Relaxed structures from a DFT study of interstitial H in amorphous In-Al oxide (In:Al = 2:1)

They can include metastable forms and reference structures, such as a clean host or a free molecule. Learned potentials proposed many of the starting structures, and made any amorphous part.

A periodic cell (Al20HIn40O90, charge -1), relaxed in r2SCAN:
151
Lattice="12.325 0 0 0 12.325 0 0 0 12.325" pbc="T T T"
O 10.482 2.374 0.25
O 3.059 2.874 0.216
O 4.348 9.303 0.182
O 8.678 0.052 0.275
O 11.808 9.74 0.308
In 4.791 5.231 0.392
In 1.704 4.705 0.45
O 12.162 5.727 0.633
Al 5.97 8.469 0.584
In 2.637 8.302 0.707
Al 9.575 3.822 0.799
In 4.714 1.721 0.903
O 7.939 2.965 0.998
Al 11.313 1.102 1.23
O 3.082 6.297 1.216
O 6.678 10.141 1.259
O 0.668 1.691 1.441
O 8.724 5.405 1.354
O 3.817 12.068 1.401
Al 9.242 7.077 1.548
O 9.618 9.781 1.831
O 7.748 7.922 1.913
Al 11.29 10.05 2.041
In 8.085 0.977 2.076
In 1.909 11.537 2.088
O 11.896 11.757 2.09
O 5.287 7.83 2.247
O 1.891 9.431 2.247
O 6.007 1.061 2.346
O 10.617 4.022 2.331
O 5.373 4.436 2.257
O 1.148 4.548 2.515
Al 11.76 5.408 2.471
Al 8.011 9.812 2.469
In 7.403 4.408 2.565
In 5.425 11.267 2.629
O 10.129 1.259 2.685
O 10.612 6.899 2.692
O 3.513 2.46 2.914
In 1.406 2.548 3.187
In 3.75 7.029 3.323
O 7.739 11.504 3.255
Al 6.627 7.647 3.418
Al 4.384 3.855 3.567
O 1.724 7.136 3.637
O 11.975 9.568 3.587
O 1.928 0.366 3.808
O 7.982 2.869 3.935
O 7.131 6.032 3.936
Al 1.219 8.794 3.989
O 7.404 9.09 4.012
In 11.358 0.093 4.074
In 10.126 3.085 4.117
O 3.456 5.182 4.125
H 6.983 0.205 4.345
O 12.064 5.459 4.319
O 12.034 2.048 4.37
Al 1.565 5.417 4.428
In 3.991 1.216 4.567
In 10.755 7.025 4.835
O 5.128 2.977 4.914
O 5.135 7.745 4.869
O 2.437 9.711 4.908
O 9.992 11.197 4.894
O 6.599 0.757 5.078
O 1.749 3.64 5.083
In 4.703 9.898 5.076
O 9.459 5.294 5.274
Al 6.84 2.592 5.362
In 8.221 10.373 5.404
Al 7.739 5.636 5.525
O 0.181 8.232 5.62
O 4.146 11.861 5.639
In 2.064 11.605 5.702
O 9.554 8.599 5.81
In 11.29 9.912 5.881
O 0.017 11.863 5.987
O 7.097 4.176 6.132
O 2.055 6.046 6.135
O 10.257 2.528 6.197
O 2.566 1.518 6.308
In 0.467 2.267 6.337
O 6.402 10.6 6.325
In 2.997 4.273 6.715
Al 6.53 0.075 6.788
O 7.326 6.794 6.774
In 5.213 7.159 6.958
O 6.98 1.921 7.127
In 10.417 4.572 7.062
O 10.891 6.644 7.203
O 4.302 9.186 7.234
O 8.317 12.033 7.173
O 0.065 4.084 7.283
In 0.695 7.006 7.308
O 4.731 5.158 7.405
In 9.054 1.665 7.688
In 9.047 7.679 7.692
O 10.915 10.238 7.932
O 2.125 11.343 7.855
In 6.397 3.926 8.104
O 5.351 12.247 8.133
In 2.828 1.091 8.322
O 0.568 1.392 8.31
O 8.92 3.772 8.31
Al 3.018 9.875 8.29
O 7.824 9.188 8.409
In 12.212 11.796 8.39
O 1.729 8.644 8.481
O 2.557 3.362 8.582
In 5.905 10.14 8.589
In 9.093 10.858 8.85
O 5.123 2.574 9.086
O 1.353 6.08 9.105
O 5.103 7.349 9.14
O 10.131 0.522 9.154
In 0.608 4.074 9.26
O 8.802 6.613 9.512
Al 9.022 4.828 9.75
O 10.914 4.902 9.67
O 4.014 10.256 9.703
In 6.142 0.897 9.845
In 3.178 6.837 9.815
O 7.253 11.41 9.865
O 7.073 4.722 9.986
Al 0.803 8.811 9.994
O 0.434 10.546 10.105
In 6.889 7.051 10.317
O 2.913 1.113 10.386
O 11.583 8.088 10.372
O 7.824 2.036 10.456
In 3.736 3.216 10.457
O 9.645 10.242 10.842
In 9.661 1.141 11.109
O 3.365 5.194 11.096
O 1.999 8.11 11.092
O 0.874 3.489 11.194
In 11.161 6.197 11.22
O 9.05 4.28 11.431
O 6.891 8.879 11.35
Al 7.365 3.462 11.45
Al 10.556 8.972 11.566
In 3.873 11.183 11.624
O 5.36 0.327 11.665
Al 0.163 11.111 11.727
O 11.698 0.34 11.826
In 1.407 1.542 11.804
In 7.762 10.705 11.786
O 5.62 3.391 11.925
O 5.948 6.76 12.165
O 9.874 7.525 12.278
O 1.775 11.558 12.252

A periodic cell (Al20HIn40O90, charge -1), relaxed in HSE06:
151
Lattice="12.325 0 0 0 12.325 0 0 0 12.325" pbc="T T T"
O 10.455 2.361 0.239
O 4.402 9.263 0.156
O 8.729 12.315 0.234
O 3.083 2.859 0.305
O 11.81 9.727 0.267
In 4.791 5.18 0.409
In 1.698 4.669 0.553
Al 6.026 8.407 0.597
O 12.181 5.718 0.723
In 2.726 8.228 0.68
Al 9.541 3.806 0.808
In 4.75 1.689 0.902
O 7.939 2.937 1.034
Al 11.304 1.093 1.207
O 3.075 6.228 1.209
O 6.686 10.144 1.225
O 8.702 5.403 1.356
O 3.841 12.042 1.423
O 0.627 1.748 1.458
Al 9.211 7.09 1.532
O 7.661 7.885 1.84
O 9.603 9.654 1.804
O 11.825 11.745 1.92
In 8.13 0.899 2.011
Al 11.257 10.047 1.972
In 1.964 11.422 2.07
O 5.232 7.789 2.247
O 1.998 9.347 2.22
O 6.072 0.997 2.29
O 5.356 4.321 2.254
O 10.569 4.002 2.354
Al 7.994 9.764 2.425
Al 11.702 5.39 2.52
In 7.394 4.393 2.578
O 1.111 4.499 2.597
In 5.44 11.244 2.624
O 10.136 1.209 2.678
O 10.558 6.895 2.699
O 3.485 2.36 3.11
In 1.395 2.498 3.241
O 7.784 11.452 3.231
In 3.704 7.048 3.378
Al 6.577 7.629 3.41
O 12.05 9.656 3.484
Al 4.358 3.84 3.596
O 1.681 7.121 3.606
O 1.573 0.167 3.766
O 7.065 6.013 3.936
O 7.996 2.947 4.01
Al 1.22 8.794 3.96
O 7.44 9.031 3.97
In 11.614 12.291 3.994
In 10.126 2.9 4.054
O 3.412 5.172 4.092
H 6.864 0.337 4.318
O 12.011 5.483 4.344
O 12.037 1.988 4.396
Al 1.516 5.404 4.405
In 4.066 1.326 4.837
In 10.722 7.08 4.817
O 10.09 11.229 4.812
O 5.107 7.757 4.871
O 2.462 9.667 4.894
O 5.176 3.076 4.97
In 4.75 9.919 5.038
O 6.548 0.844 5.089
O 1.712 3.659 5.156
In 8.27 10.445 5.24
Al 6.884 2.688 5.423
O 9.403 5.484 5.36
Al 7.685 5.714 5.546
O 0.136 8.287 5.561
O 4.089 11.836 5.583
In 2.05 11.55 5.695
O 9.542 8.652 5.8
In 11.253 9.938 5.926
O 1.993 6.123 6.082
O 0.036 11.781 6.074
O 10.265 2.604 6.163
O 7.11 4.256 6.237
O 6.485 10.66 6.225
O 2.48 1.463 6.303
In 0.392 2.308 6.355
Al 6.667 0.098 6.774
In 2.851 4.412 6.813
O 7.262 6.9 6.753
In 10.42 4.646 7
In 5.189 7.199 6.969
O 7.053 1.961 7.133
O 8.422 12.085 7.124
O 4.347 9.233 7.237
O 0.033 4.097 7.349
O 10.914 6.714 7.252
In 0.684 7.107 7.285
O 4.657 5.208 7.414
In 9.123 1.722 7.693
In 9.017 7.711 7.663
O 2.155 11.369 7.879
O 10.902 10.217 7.97
In 6.298 3.954 8.128
O 5.49 12.241 8.084
In 2.639 1.146 8.346
O 0.472 1.371 8.28
O 9.079 3.773 8.347
Al 3.05 9.905 8.302
O 7.827 9.23 8.403
In 12.224 11.746 8.39
O 1.73 8.697 8.464
In 5.938 10.179 8.542
O 2.503 3.363 8.591
In 9.088 10.889 8.828
O 1.467 6.083 8.988
O 5.092 2.563 9.092
O 5.114 7.344 9.144
O 10.112 0.53 9.161
In 0.594 4.168 9.313
O 8.76 6.604 9.456
O 4.062 10.291 9.695
In 6.145 0.89 9.826
Al 9.067 4.844 9.759
O 10.956 4.963 9.793
In 3.232 6.791 9.825
O 7.263 11.407 9.894
O 7.078 4.694 9.952
Al 0.853 8.817 10.009
O 0.46 10.545 10.122
In 6.882 7.017 10.315
O 2.815 1.188 10.386
O 11.655 8.054 10.397
O 7.808 2.012 10.467
In 3.714 3.184 10.484
O 9.667 10.209 10.796
In 9.655 1.144 11.091
O 3.418 5.155 11.08
O 2.062 8.083 11.069
O 0.936 3.547 11.229
In 11.213 6.214 11.332
Al 7.357 3.453 11.418
O 9.015 4.268 11.437
O 6.965 8.801 11.382
Al 10.583 8.956 11.522
O 5.262 0.365 11.605
In 3.901 11.131 11.642
Al 0.181 11.129 11.743
O 11.763 0.39 11.764
In 1.382 1.574 11.849
In 7.815 10.63 11.757
O 5.629 3.366 11.921
O 5.915 6.715 12.148
O 9.88 7.526 12.267
O 1.81 11.524 12.265

A periodic cell (Al20In40O90), relaxed in r2SCAN:
150
Lattice="12.325 0 0 0 12.325 0 0 0 12.325" pbc="T T T"
O 9.851 7.539 0.059
O 3.106 2.881 0.234
O 4.202 9.44 0.235
O 8.631 0.117 0.253
O 10.474 2.418 0.264
O 11.81 9.761 0.289
In 4.892 5.294 0.385
In 1.799 4.649 0.539
Al 5.748 8.575 0.491
O 12.296 5.688 0.691
In 2.534 8.301 0.714
In 4.784 1.85 0.908
Al 9.608 3.879 0.889
O 7.979 3.04 1.086
Al 11.338 1.175 1.246
O 3.141 6.323 1.217
O 6.747 9.97 1.191
O 3.849 12.156 1.333
O 0.671 1.83 1.429
O 8.748 5.445 1.526
Al 9.354 7.085 1.72
O 9.629 9.8 1.785
Al 11.286 10.125 2.014
O 11.82 11.823 1.96
In 8.148 1.111 2.083
In 2.038 11.461 2.111
O 5.336 4.474 2.292
O 5.326 7.896 2.269
O 1.96 9.392 2.333
In 5.624 11.423 2.252
O 6.027 1.207 2.406
O 10.695 4.032 2.359
O 8.009 7.931 2.428
Al 11.876 5.365 2.532
Al 8.052 9.762 2.516
O 1.253 4.502 2.624
O 10.157 1.32 2.716
In 7.37 4.462 2.683
O 10.819 6.891 2.71
O 3.562 2.37 2.999
O 7.718 11.551 2.976
In 1.472 2.443 3.279
In 3.767 6.983 3.294
Al 4.378 3.827 3.612
Al 6.596 7.751 3.574
O 12.027 9.717 3.575
O 1.522 0.231 3.745
O 1.739 7.125 3.68
O 4.42 11.362 3.942
In 11.467 0.046 4.023
O 7.996 2.892 4.023
O 6.97 9.453 4.046
In 10.14 3.095 4.142
O 6.999 6.061 4.067
Al 1.217 8.794 4.064
O 3.452 5.154 4.191
In 4.545 1.075 4.446
O 12.019 2.066 4.405
O 12.105 5.358 4.402
Al 1.597 5.378 4.472
O 9.854 11.279 4.761
In 10.803 6.958 4.851
O 5.093 7.741 4.916
O 5.217 3.073 4.95
O 2.498 9.677 5.017
In 7.832 11.175 5.116
O 1.831 3.474 5.242
O 6.517 0.812 5.29
O 9.451 5.277 5.262
In 4.724 9.796 5.3
Al 6.874 2.62 5.494
Al 7.743 5.649 5.585
O 0.157 8.274 5.595
In 2.015 11.601 5.587
O 9.516 8.428 5.657
In 11.042 9.886 5.764
O 12.277 11.71 5.969
O 3.189 0.94 6.069
O 2.051 6.016 6.153
O 10.266 2.558 6.263
O 7.185 4.185 6.276
In 0.323 2.346 6.369
O 6.184 10.811 6.434
In 3.092 4.31 6.731
O 7.344 6.791 6.853
Al 6.421 0.206 7.035
In 5.267 7.148 7.019
In 10.368 4.622 7.08
O 8.258 12.113 7.174
O 0.007 4.134 7.336
O 10.923 6.658 7.252
In 0.711 7.049 7.287
O 4.3 9.095 7.326
O 6.997 2.001 7.38
O 4.755 5.206 7.544
In 9.088 7.761 7.648
O 2.16 11.277 7.746
In 9.072 1.718 7.778
O 10.825 10.178 7.877
O 0.725 1.256 8.082
O 5.095 0.184 8.244
In 3.028 0.965 8.219
In 6.46 4.002 8.243
In 12.252 11.685 8.25
Al 2.989 9.836 8.281
O 2.571 3.201 8.449
O 8.998 3.826 8.434
O 7.811 9.176 8.449
O 1.674 8.648 8.502
In 9.049 10.883 8.793
O 1.494 6.058 9.03
In 5.898 9.847 9.039
O 10.144 0.513 9.157
O 5.181 7.449 9.216
O 5.176 2.758 9.31
In 0.629 4.156 9.254
O 8.887 6.689 9.532
O 3.926 10.253 9.731
Al 9.124 4.914 9.841
O 11.004 4.952 9.818
In 3.228 6.866 9.829
O 7.195 11.498 9.776
In 6.136 1.022 9.934
Al 0.767 8.831 10.024
O 7.147 4.831 10.092
O 0.422 10.578 10.089
O 2.937 1.002 10.401
In 3.549 3.245 10.419
In 6.996 7.076 10.352
O 11.56 8.111 10.447
O 7.871 2.122 10.512
O 9.544 10.211 10.845
In 9.696 1.172 11.113
O 1.153 3.481 11.091
O 3.471 5.241 11.107
O 1.976 8.09 11.092
O 6.579 9.083 11.109
In 11.208 6.246 11.364
Al 7.434 3.541 11.526
O 9.096 4.407 11.543
In 3.783 11.355 11.542
Al 10.498 8.996 11.623
In 7.709 10.801 11.739
Al 0.135 11.154 11.72
O 5.495 0.281 11.764
O 11.738 0.423 11.771
In 1.431 1.507 11.833
O 5.718 3.458 12.038
O 6.05 6.886 12.22
O 1.746 11.544 12.304
